## reaction Ir(MeCp)(cod)* → Ir(cyclo[C(CH2)CHCHCHCH])(cod)* + H* on Ir(111) precovered with 5.6 CO per nm², 1.61 nm² cell, cod: 1,5-cyclooctadiene
harmonic transition-state theory on r2SCAN+rVV10//rev-vdW-DF2 results
remark: the same calculation in rev-vdW-DF2 missed its lab check on clean surfaces' barriers; any barrier to entering the layer is left out; may be too fast, as any rise to the separated fragments isn't counted
log10 of the reactive sticking probability at 300 °C, assuming no blocking by the layer: 0.0

## diamond cubic Si [Fd-3m], Au on Si's site next to interstitial Li, charge -1, spin 1/2, about C1 symmetry, nucleus: Li with 1 Au at 2.44 Å and 9 Si at 2.47 to 2.78 Å, part of the defect, 2.71 Å from the atom with the most spin
r2SCAN on HSE06 geometries results
isotropic hyperfine constant a(⁷Li): -1.75 MHz
axial component b of the ⁷Li hyperfine tensor (A∥ = A_iso + 2b): 0.51 MHz
CQ(⁷Li): 0.14 MHz
spin-up minus spin-down electron count in the atom's Voronoi cell: 0.015 electrons

## OH-covered a-SiO2 with 4.1 OH sites per nm², reaction O-H* + O-Nb(OEt)4* → (O)2Nb(OEt)3* + EtOH (later ligand exchange; following O-H* + Nb(OEt)5 → O-Nb(OEt)4* + EtOH; the grafted Nb is bonded to one O and one OH of the surface), 1.45 nm² supercell
HSE06-D3(BJ)//r2SCAN+rVV10 results
remark: one patch of a glass that a learned potential made
calculated pre-reaction bandgap of the thin slab with surface states included: 5.45 eV
highest occupied level of the slab relative to the vacuum level before the reaction: -7.41 eV
energy of the slab's lowest unoccupied state relative to the vacuum level before reaction: -1.96 eV
calculated E_LUMO − E_HOMO of the thin slab in the TS configuration (surface states counted): 5.34 eV
calculated thin-slab band gap including surface states after the reaction and removal of any gaseous product: 5.63 eV
E_HOMO − E_vac of the slab after the reaction step with any gaseous product removed: -7.64 eV

## Mo [Im-3m], cleavage through a sheet of Nb on Mo sites in the (100) plane, 2.52 Nb per nm² or 1 per 4 primitive cells of the plane, neutral cell, cut between atomic planes 1.58 Å apart, with Nb on the relaxed surface after cleaving
r2SCAN meta-GGA results
remark: may be of another magnetic state; r2SCAN probably overstates the clean faces' magnetism
workfunction (of the face with Nb): 3.90 eV

## MoO2Cl2 on AlN(0001) terminated by a 3:1 mix of OH and H2O on the top Al atoms, intact molecule, surface coverage 1.00 nm^-2
r2SCAN+rVV10 results
remark: not checked against measurements; the slab has an unscreened polarization field; the surface is metastable, as it has a lower form
adsorption energy (negative if bound): -0.95 eV

## gas-phase reaction [AlMe2Et]2 → 2 AlMe2Et
a collision-limit estimate on PBE0-D3(BJ) results
remark: not checked against measurements
log10 k∞ (s⁻¹), upper bound, 200 °C: 10.7
log10 k∞ (s⁻¹), upper bound, 300 °C: 12.5

## monoclinic hafnium oxide [No. 14], Si-for-Hf substitution neighboring a Ti-for-Hf substitution, charge -1, spin 1/2, about C1 symmetry, nucleus: Hf with 7 O at 2.05 to 2.25 Å, 3.33 Å from the atom with the most spin
r2SCAN on HSE06 geometries results
remark: hardly checked against measurements for such a metal; the isotropic part lacks core polarization
isotropic hyperfine coupling constant of ¹⁷⁷Hf: 10.0 MHz
¹⁷⁷Hf anisotropic hyperfine parameter b (A∥ = a + 2b): -0.28 MHz

## amorphous In-Ga mixed oxide with a molar In-to-Ga ratio of 1:5, O atom (bonded to 1 In and 2 Ga; 2.55 Å from the defect) at interstitial H (charge -1; as H on metal; nearest metals Ga at 1.5 Å, Ga at 2.3 Å, Ga at 2.9 Å, Ga at 3.3 Å and In at 3.4 Å)
r2SCAN meta-GGA results
remark: not checked against measurements; a learned potential made the glass; usually not the lowest form at this charge; without the cell's charged background, about 0.2 eV higher per unit of positive charge; with the core hole its sign may differ
initial-state O 1s binding energy relative to the average for oxygen in the defect-free film: -0.12 eV
defect-induced initial-state shift in the O 1s binding energy of the same atom: -0.38 eV

## bare Ta(110), O atom (in CO; bonded to C, and to 2 Ta of the surface) of the adsorbed product of the step Mo(CO)6 → Mo(CO)5* + CO*, coverage 0.81 per nm²
PBEsol ΔSCF on r2SCAN+rVV10 geometries results
remark: its lab check passed, but had no case like this; the product may have lower forms
O 1s binding energy (referenced to the Fermi level, calibrated to one measured line): 531.85 eV

## ZrC [Fm-3m], Cr migration by the vacancy mechanism, on Zr's site, paired with a vacancy of Zr
optB86b-vdW on r2SCAN geometries results
magnetic moment of Cr at the transition state: 1.02 μ_B

## gaseous tBuNH2, name: tert-butylamine
G0W0@ωB97X-D3(BJ)//ωB97X-D3(BJ) results
BE of occupied level 7 (levels counted from the highest, degeneracies grouped): 14.0 eV
BE of occupied level 8 (levels counted from the highest, degeneracies grouped): 14.7 eV
BE of occupied level 9 (levels counted from the highest, degeneracies grouped): 15.3 eV
BE of occupied level 10 (levels counted from the highest, degeneracies grouped): 15.9 eV
BE of occupied level 11 (levels counted from the highest, degeneracies grouped): 16.7 eV
BE of occupied level 12 (levels counted from the highest, degeneracies grouped): 18.5 eV

## theta-Al2O3 [C2/m], N on O's site next to N on O's site, charge +1, spin 1/2, on the O site with 3 Al at a mean 1.79 Å and the O site with 3 Al at a mean 1.79 Å, about C2h symmetry, nucleus: O with 3 Al at 1.75 to 1.89 Å, 2.98 Å from the atom with the most spin, mean of 4 alike
HSE06 hybrid DFT results
remark: this charge is never the stable one
spin-up minus spin-down p occupation in the atom's PAW sphere: 0.009 electrons